At the vdW-DF-C09 level, an atomically thin sheet of 1T-vanadium ditelluride (layer count 1) shows a DOS near EF (about ±0.2 eV) of 0.732 states/eV per atom, a spin polarization near the Fermi level of 34.29 % and a highest spin magnetic moment among all atomic sites of 1.081 μ_B.

According to DFT (PBEsol), the (010) surface of RhPtO4 [Cmmm] (12.8 Å film) has a DOS near EF (about ±0.2 eV) of 0.609 states/eV per atom.

According to DFT (PBEsol), the (010) surface of Nb3V2N5 [Amm2] (14.3 Å film) has a DOS near EF (about ±0.2 eV) of 0.376 states/eV per atom.

At the DFT (PBE) level, a (11-20)-oriented surface of WC-type tantalum carbide [P-6m2, No. 187] (film thickness 6.0 Å) shows a DOS near EF (about ±0.2 eV) of 0.498 states/eV per atom.

According to RPBE, hcp cadmium [P6₃/mmc, No. 194] has a DOS near EF (about ±0.2 eV) of 0.357 states/eV per atom and a ⟨vF⟩ of 11.14 10⁵ m/s.

According to DFT (PBE), TaWO4 [Cmmm] has a DOS near EF (about ±0.2 eV) of 0.440 states/eV per atom.

According to DFT-LDA, N₃TiVW [Amm2, No. 38] has a DOS near EF (about ±0.2 eV) of 0.171 states/eV per atom.

At the DFT-LDA level, a (10-10)-oriented surface of Al₃Ni₂Ti [P-3m1, No. 164] (film thickness 7.2 Å) shows a DOS near EF (about ±0.2 eV) of 0.876 states/eV per atom.

At the DFT (PBE) level, the (010) surface of TiTa [Cmmm] (13.9 Å film) shows a DOS near EF (about ±0.2 eV) of 1.781 states/eV per atom.

According to DFT (PBE), a (10-10)-oriented surface of dinickel germanide (Ni₂Ge) [P6₃/mmc, No. 194] (film thickness 7.0 Å) has a DOS near EF (about ±0.2 eV) of 0.783 states/eV per atom.

According to r2SCAN meta-GGA, a (110)-oriented surface of rocksalt europium monoxide (film thickness 8.8 Å) (remark: doubtful) has a DOS near EF (about ±0.2 eV) of 0.623 states/eV per atom and a spin polarization near the Fermi level of 99.17 %.

According to DFT (PBE), the (11-20) surface of ScTaC2 [R-3m] (6.4 Å film) has a DOS near EF (about ±0.2 eV) of 0.191 states/eV per atom.

At the DFT (PBE) level, a (0001)-oriented surface of AuMg₃ [P6₃/mmc, No. 194] (film thickness 12.8 Å) shows a DOS near EF (about ±0.2 eV) of 0.343 states/eV per atom.

According to rVV10, a (100)-oriented surface of titanium monosilicide (TiSi) [Cmmm, No. 65] (film thickness 9.0 Å) has a DOS near EF (about ±0.2 eV) of 0.818 states/eV per atom.

According to DFT (PBEsol), a (100)-oriented surface of MoSi₆W₂ [C2/m, No. 12] (film thickness 11.8 Å) has a DOS near EF (about ±0.2 eV) of 0.337 states/eV per atom.

At the DFT (PBEsol) level, a (11-20)-oriented surface of strontium subnitride (Sr₂N) [R-3m, No. 166] (film thickness 9.5 Å) shows a DOS near EF (about ±0.2 eV) of 0.400 states/eV per atom.

According to PBE+rVV10L, an atomically thin sheet of orthorhombic silver(II) fluoride (2L) has a DOS near EF (about ±0.2 eV) of 0.628 states/eV per atom.

At the DFT (PBEsol) level, a (010)-oriented surface of Al₅AuCu₄ [Cm, No. 8] (film thickness 8.2 Å) (remark: doubtful) shows a DOS near EF (about ±0.2 eV) of 0.364 states/eV per atom.

According to WC, a (110) slab of nickel (Ni) (~7 Å thick) has a DOS near EF (about ±0.2 eV) of 1.742 states/eV per atom, a spin polarization near the Fermi level of -82.65 % and a highest spin magnetic moment among all atomic sites of 0.778 μ_B.

According to revPBE, a (001) slab of palladium (Pd) (thickness ≈ 14 Å, Pt substituted for the outermost Pd) has a DOS near EF (about ±0.2 eV) of 2.200 states/eV per atom.

According to revPBE, a (110)-oriented surface of CoFe₂Pd [P4/mmm, No. 123] (film thickness 7.6 Å) has a DOS near EF (about ±0.2 eV) of 0.837 states/eV per atom and a highest spin magnetic moment among all atomic sites of 3.054 μ_B.

According to DFT (PBE), a (111) film of Sc3Al (about 10 Å thick, with Mg for the outermost Sc) has a DOS near EF (about ±0.2 eV) of 1.006 states/eV per atom.

According to r2SCAN+rVV10, a sheet of MoPI [P63mc] (2 layers) has a DOS near EF (about ±0.2 eV) of 0.491 states/eV per atom.

At the DFT (PBEsol) level, a (001) slab of dicalcium cuprate (Ca₂CuO₃) (thickness ≈ 12 Å, Mg substituted for the outermost Ca) (remark: doubtful) shows a DOS near EF (about ±0.2 eV) of 0.110 states/eV per atom.